{"formula": "HgGa4P4Se", "sg": "R3m", "xc": "r²SCAN", "isochoric specific heat at 298 K [J/(g K)]": 0.327}
{"formula": "Y2LaLi3Se6", "sg": "No. 12", "xc": "r²SCAN", "isochoric specific heat at 298 K [J/(g K)]": 0.354}
{"formula": "K2Mn3Cl8", "sg": "C2/m", "xc": "r2SCAN+U+rVV10", "isochoric specific heat at 298 K [J/(g K)]": 0.585}
{"formula": "GeSb4S7", "sg": "P21/m", "xc": "r2SCAN+rVV10", "isochoric specific heat at 298 K [J/(g K)]": 0.356}
{"formula": "AuAgSr2O4", "sg": "No. 12", "xc": "r²SCAN", "isochoric specific heat at 298 K [J/(g K)]": 0.314}
{"formula": "Y2CuGe4O12", "sg": "P-1", "xc": "r²SCAN", "isochoric specific heat at 298 K [J/(g K)]": 0.481}
{"formula": "Ba2SrB2O6", "sg": "No. 166", "xc": "r²SCAN", "isochoric specific heat at 298 K [J/(g K)]": 0.406}
{"formula": "Cu3(SeO3)2F2", "sg": "C2/m", "xc": "r2SCAN+rVV10", "isochoric specific heat at 298 K [J/(g K)]": 0.527}
{"formula": "TiAg3F7", "sg": "No. 160", "xc": "r²SCAN", "isochoric specific heat at 298 K [J/(g K)]": 0.474}
{"formula": "alpha-Na3PO4", "sg": "P-421c", "xc": "r²SCAN", "isochoric specific heat at 298 K [J/(g K)]": 0.901}
{"formula": "Sr2Mn2O5", "sg": "Pbam", "xc": "r2SCAN+U", "isochoric specific heat at 298 K [J/(g K)]": 0.499}
{"formula": "C2H2N8O3Pb", "sg": "No. 15", "xc": "r2SCAN+rVV10", "isochoric specific heat at 298 K [J/(g K)]": 0.519}
{"formula": "Mg3PdO2(BO3)2", "sg": "C2/m", "xc": "r²SCAN", "isochoric specific heat at 298 K [J/(g K)]": 0.681}
{"formula": "nickel cobalt cyclotetraphosphate", "sg": "No. 15", "xc": "r2SCAN+U", "isochoric specific heat at 298 K [J/(g K)]": 0.654}
{"formula": "CaSr2O3", "sg": "No. 70", "xc": "r²SCAN", "isochoric specific heat at 298 K [J/(g K)]": 0.501}
{"formula": "Ga2CaBa2P4", "sg": "No. 12", "xc": "r2SCAN+rVV10", "isochoric specific heat at 298 K [J/(g K)]": 0.360}
{"formula": "Ba2Zn2ClF7", "sg": "P21/m", "xc": "r²SCAN", "isochoric specific heat at 298 K [J/(g K)]": 0.471}
{"formula": "BaSi6N8", "sg": "No. 44", "xc": "r²SCAN", "isochoric specific heat at 298 K [J/(g K)]": 0.519}
{"formula": "CsLiCrO4", "sg": "P21/c", "xc": "r²SCAN", "isochoric specific heat at 298 K [J/(g K)]": 0.507}
{"formula": "CuTb2KS4", "sg": "No. 63", "xc": "r²SCAN", "isochoric specific heat at 298 K [J/(g K)]": 0.339}
{"formula": "Mn3Rb2Se4", "sg": "No. 72", "xc": "r2SCAN+rVV10", "isochoric specific heat at 298 K [J/(g K)]": 0.330}
{"formula": "C8H18Cl4Si2", "sg": "No. 2", "xc": "r2SCAN+rVV10", "isochoric specific heat at 298 K [J/(g K)]": 1.06}
{"formula": "Al(OH)2I·2H2O", "sg": "No. 15", "xc": "r2SCAN+rVV10", "isochoric specific heat at 298 K [J/(g K)]": 0.736}
{"formula": "Pb2KI5", "sg": "No. 140", "xc": "r2SCAN+rVV10", "isochoric specific heat at 298 K [J/(g K)]": 0.182}